{"formula": "Pb4CdTeSe4", "sg": "I4/m", "xc": "LDA", "calculated minimum direct band gap [eV]": 0.747}
{"formula": "MgZr3P", "sg": "Pm-3m", "xc": "LDA", "compression modulus [GPa]": 105}
{"formula": "BaAl2Te4", "sg": "Cccm", "xc": "MS0", "remark": "doubtful: it includes the strain energy of another functional's geometry", "ΔHf [eV per atom]": -1.02}
{"formula": "TaZr3", "sg": "Pmm2", "xc": "SOGGA", "ΔHf [eV per atom]": 0.13}
{"formula": "HgZn3S2Se2", "sg": "Pm", "case": "+3% axial strain in the [100] direction", "xc": "r²SCAN", "strain energy [meV per atom]": 6.409, "uniaxial tensile stress (negative in compression) [GPa]": 3.032}
{"formula": "In2S2Se", "sg": "Immm", "xc": "PET-MAD-S 1.6 (machine-learned potential)", "ΔHf [eV per atom]": -0.68}
{"formula": "CuAgZnSiSTe3", "sg": "P1", "case": "(001) plane strained biaxially by -0.8%", "xc": "GGA-PBEsol", "calculated minimum direct band gap [eV]": 0.299}
{"formula": "Ta2Mn", "sg": "I4/mcm", "xc": "GGA-PBEsol", "calculated energy band gap [eV]": 0.00}
{"formula": "Ca2Au3Si", "sg": "R-3m", "xc": "PET-MAD-S 1.6 (machine-learned potential)", "average volume per atom [Å3/atom]": 20.1}
{"formula": "ordered Ge0.25Si0.75", "sg": "P-4m2", "case": "pressurized to 1 GPa", "xc": "r²SCAN", "unit cell dimension a [Å]": 3.870, "lattice constant c [Å]": 5.466, "density [g/cm³]": 3.183, "⟨dNN⟩ [Å]": 2.361, "distance from germanium to the closest atom in its first coordination shell [Å]": 2.385, "first-shell Ge bond distance (max.) [Å]": 2.385}
{"formula": "Mo2CuGa", "sg": "Pmmm", "case": "fixed V2CuGa cell", "xc": "HSE", "remark": "doubtful", "minimum optical phonon frequency ω_min at the Γ point (imaginary modes negative) [1/cm]": 58.89}
{"formula": "MoPt2Au", "sg": "P4/mmm", "xc": "AM05", "calculated energy band gap [eV]": 0.00}
{"formula": "Ba2AgSi", "sg": "R3m", "xc": "GGA-PBEsol", "average volume per atom [Å3/atom]": 38.9}
{"formula": "WHf2S2Se4", "sg": "C2", "xc": "LDA", "near-Fermi-level density of states (DOS, window half-width ≈ 0.2 eV) [states/eV per atom]": 0.606}
{"formula": "Zr2SSeTe2", "sg": "P3m1", "xc": "r²SCAN+rVV10", "average volume per atom [Å3/atom]": 27.7}
{"formula": "HfTiSe2Te2", "sg": "P3m1", "xc": "HSE", "near-Fermi-level density of states (DOS, window half-width ≈ 0.2 eV) [states/eV per atom]": 0.157}
{"formula": "CoPSe", "sg": "Pmn21", "xc": "GGA-PBEsol", "Debye temperature (elastic) [K]": 549.1}
{"formula": "Ta3NbC2Se4", "sg": "Cm", "xc": "MACE-MPA-0 (machine-learned potential)", "remark": "doubtful: it includes the strain energy of another functional's geometry", "ΔH_mix relative to Nb2CSe2 (R-3m) and Ta2CSe2 (R-3m) [meV per atom]": -5.063}
{"formula": "SrIrZn", "sg": "P-6m2", "xc": "PET-OMat-S (machine-learned potential)", "average volume per atom [Å3/atom]": 23.5}
{"formula": "Pd4Zn3Al", "sg": "I4/mmm", "xc": "GGA-PBEsol", "minimum optical phonon frequency ω_min at the Γ point (imaginary modes negative) [1/cm]": 85.94}
{"formula": "AlB4N5", "sg": "Imm2", "case": "pressurized to 6 GPa", "xc": "PET-OMat-S (machine-learned potential)", "average lattice thermal conductivity at 300 K [W/m-K]": 170.2, "direction-averaged lattice contribution to the thermal conductivity at 300 K with every element isotopically pure [W/m-K]": 191.8}
{"formula": "FeCo3Ni2", "sg": "P2/m", "xc": "optB86b-vdW", "total magnetic moment per atom [μB per atom]": 1.42}
{"formula": "KNa2Au3P2", "sg": "R-3m", "xc": "PET-MAD-S 1.6 (machine-learned potential)", "elastic stiffness coefficient c44 [GPa]": 15.84, "Poisson's ratio from the Hill-averaged bulk and shear moduli": 0.361, "longitudinal acoustic velocity (polycrystalline average) [km/s]": 2.649, "transverse wave speed cT in a polycrystalline solid [km/s]": 1.234, "Debye temperature (elastic) [K]": 144.5}
{"formula": "Mg4IrAgGe2", "sg": "P-6m2", "xc": "MACE-MPA-0 (machine-learned potential)", "elastic stiffness coefficient c44 [GPa]": 32.92, "Poisson's ratio from the Hill-averaged bulk and shear moduli": 0.303, "longitudinal acoustic velocity (polycrystalline average) [km/s]": 4.380, "transverse wave speed cT in a polycrystalline solid [km/s]": 2.329, "Debye temperature (elastic) [K]": 292.7}
{"formula": "HgBeZnTe3", "sg": "P3m1", "xc": "PET-MAD-S 1.6 (machine-learned potential)", "remark": "without LO-TO splitting", "highest Γ-point phonon frequency [1/cm]": 461}
{"formula": "CsYTeSe", "sg": "R3m", "case": "fixed CsAcTeSe cell", "xc": "GGA-PBEsol", "calculated minimum direct band gap [eV]": 2.108}
{"formula": "Co2NiAl", "sg": "P4/mmm", "xc": "LDA", "average volume per atom [Å3/atom]": 10.6}
{"formula": "SrPdP", "sg": "I41md", "case": "-1.5% uniaxial strain along [100]", "xc": "SG4", "average volume per atom [Å3/atom]": 20.9}
{"formula": "CaSr3S4", "sg": "P4/mmm", "xc": "GGA-PBEsol", "remark": "without LO-TO splitting", "highest Γ-point phonon frequency [1/cm]": 278}
{"formula": "Cu2Al2S3Te", "sg": "C2", "case": "(100) plane strained biaxially by +0.75%", "xc": "HSE", "calculated energy band gap [eV]": 2.36}
{"formula": "Ni4N", "sg": "Pm-3m", "case": "(001) plane strained biaxially by +2.4%", "xc": "HSE", "remark": "doubtful: the cells may be in different spin or electronic states, so their differences needn't come from the stated change", "total magnetic moment per atom [μB per atom]": 0.58}
{"formula": "VB2", "sg": "R-3m", "case": "uniaxial ε_[0001] = +1.6%, ε⊥ = 0", "xc": "HSE", "remark": "without LO-TO splitting", "highest Γ-point phonon frequency [1/cm]": 994}